Simulation summary

DD-RSH-CAM predicts that a titanium interstitial in ordered Mg0.25Zn0.75Se (space group P-43m) (ordered phase of the alloy) has a nearest-neighbour Ti–Se distance, charge state +3 of 2.46 Å, a nearest-neighbour Ti–Se distance, charge state +2 of 2.73 Å and a nearest-neighbour Ti–Zn distance, charge state +1 of 2.70 Å.